First-principles data

According to hybrid DFT (HSE06), HgBe3STe3 [Amm2] has a calculated bandgap of 1.5 eV.
At the DFT-PBEsol level, vacancy-ordered double perovskite Rb2SnCl6 [Fm-3m] (-2% uniaxial strain along [001]) shows a static εr of 8.
At the MACE-MPA-0 (machine-learned potential) level, hexagonal C2 Mo1 N3 Nb4 [P6̄m2] shows a c44 of 99.16 GPa, a Poisson's ratio (Voigt–Reuss–Hill average) of 0.338, an isotropic aggregate VP of 8.442 km s⁻¹, a transverse wave speed cT in a polycrystalline solid of 4.179 km s⁻¹ and a Debye temperature derived from elastic moduli of 628.9 K.
According to DFT-PBEsol, TiTaAlC [P-3m1] has an average volume per atom of 14 Å³/atom.
According to hybrid DFT (HSE06), isokite (CaMgPO₄F) has a calculated direct band gap of 7.623 eV.
At the PBEsol on HSE06 bands with spin–orbit coupling level, rhombohedral Al1 N4 Y3 [R3̄m] (remark: doubtful) shows a directionally averaged hole mobility at 300 K of 218.7 cm2/V·s and an in-plane (ab) hole mobility at 300 K of 157.9 cm2/V·s.
At the PBEsol+DMFT level, orthorhombic Co4 Ni1 [Immm] (biaxially strained by +2.4% in the (100) plane) shows a largest local d moment surviving at long times in the paramagnet of 1.020 μB, a max. instantaneous d moment of 1.689 μB and a quasiparticle mass enhancement factor m*/mb of 2.613.
According to r2SCAN+SOC, rhombohedral Cd6 Hg1 Se3 Te4 [R3m] (remark: doubtful: the gap is so narrow that the bands may be crossed or inverted) has a calculated direct band gap of 0.109 eV.
According to DFT-PBEsol, GeNi3Si2 [P4mm] has an average volume per atom of 12 Å³/atom.
At the DFT (r2SCAN) level, trigonal Ba1 Ca2 Sb2 [P3̄m1] (remark: without LO-TO splitting) shows a highest Γ-point phonon frequency of 185 cm-1.
According to DFT-PBEsol, cubic Bi1 K3 Te4 [I4̄3m] has an isotropic aggregate VP of 2.001 km s⁻¹, a transverse wave speed cT in a polycrystalline solid of 0.982 km s⁻¹ and a Debye temperature derived from elastic moduli of 98.76 K.
At the r2SCAN+rVV10 level, tetragonal Al2 Ir1 Pt1 [I4̄m2] shows an in-plane ρλ product of 10.81 10⁻¹⁶ Ω m² and an out-of-plane (c-axis) ρλ product of 11.96 10⁻¹⁶ Ω m².
At the DFT (r2SCAN) level, orthorhombic C1 V1 Zr1 [Cmmm] shows a calculated bandgap of 0.0 eV.
According to r2SCAN+rVV10, orthorhombic Cr1 Pt2 [Immm] (remark: not the ground state; doubtful) has an average volume per atom of 14 Å³/atom.
According to r2SCAN+D3(BJ), tetragonal Bi1 In2 Sb1 [P4̄m2] has a heat of formation of -0.1 eV/atom.
At the hybrid DFT (HSE06) level, triclinic Al1 In1 S3 Se1 Zn1 [P1] shows a maximum phonon frequency at Γ (simulation cell) of 444.7 cm-1 and a ZnInAlS₄–ZnInAlSe₄ mixing energy (I4̄ endmembers as reference) of 2.985 meV/atom.
According to PBEsol+DMFT, rhombohedral Pd3 S4 Se1 Te1 [R3] has a largest local d moment surviving at long times in the paramagnet of 0.052 μB, a max. instantaneous d moment of 0.960 μB and a quasiparticle mass enhancement factor m*/mb of 1.037.
At the DFT (r2SCAN) level, MgMnPt4Au2N2 [I4/mmm] (remark: not the ground state) shows an average volume per atom of 14 Å³/atom.
According to hybrid DFT (HSE06), orthorhombic Mg4 Ni1 Rh1 [Cmmm] has an average volume per atom of 17 Å³/atom.
At the DFT (LDA) level, hexagonal ordered ZrSb₀.₅P₀.₅ [P6₃/mmc] shows an average volume per atom of 20 Å³/atom.
According to DFT-PBEsol, tetragonal Cr3 V2 [I4/mmm] (biaxially strained by -0.5% in the (110) plane) has a mean density of states in a window of roughly ±0.2 eV centred on EF of 0.632 states/eV per atom, an energy relative to the unstrained structure of 0.701 meV/atom and an average in-plane normal stress (+ tensile, − compressive) of -1.845 GPa.
At the DFT (r2SCAN) level, orthorhombic Ba1 Br1 Pb3 Sb1 Se2 [Immm] shows a maximum phonon frequency at Γ (simulation cell) of 156.6 cm-1.
According to MACE-MPA-0 (machine-learned potential), Mg2HgO3 [P-6m2] has a heat of formation of -1.8 eV/atom.
At the DFT-PBEsol level, orthorhombic Hg3 Mo1 N4 [Pmn2₁] shows a B0 of 116 GPa.
According to DFT-PBEsol, tetragonal Ca3 O6 Sc2 [I4/mmm] has a mh* (harmonic average over directions) of 1.210 m_e.
At the DFT-PBEsol level, TlPS2Se2 [C2] shows a mh* (harmonic average over directions) of 0.481 m_e, a G_Hill of 10.03 GPa, a polycrystalline Young's modulus (Hill) of 25.61 GPa, a Poisson's ratio (Voigt–Reuss–Hill average) of 0.277 and an isotropic aggregate VP of 2.590 km s⁻¹.
According to r2SCAN+rVV10, Sc2PdCu [P4/mmm] (remark: doubtful: it includes the strain energy of another functional's geometry) has a heat of formation of -0.6 eV/atom.
At the PET-OMat-S (machine-learned potential) level, tetragonal Ge2 V2 Y1 [I4/mmm] shows a B0 of 118 GPa.
At the DFT (LDA) level, cubic Ag1 Ga1 Sr2 [Fm3̄m] shows a mean density of states in a window of roughly ±0.2 eV centred on EF of 0.734 states/eV per atom, an avg. Fermi velocity vF of 4.207 10⁵ m/s, a G_Hill of 18.18 GPa, a polycrystalline Young's modulus (Hill) of 47.17 GPa, a c11 of 51.54 GPa and a c12 of 32.35 GPa.
According to DFT (r2SCAN), tetragonal As4 Be1 Ge2 Mg1 [I4̄] (lattice fixed to that of MgBeSi₂As₄) has a minimum optical phonon frequency ω_min at the Γ point (imaginary modes negative) of 80.94 cm-1.
According to DFT-PBEsol, orthorhombic ordered Sc₀.₅In₀.₅N [Pmmn] (remark: without LO-TO splitting) has a highest Γ-point phonon frequency of 568 cm-1.
According to DFT (r2SCAN), Bi4As2Se3S [Cm] has an average volume per atom of 28 Å³/atom.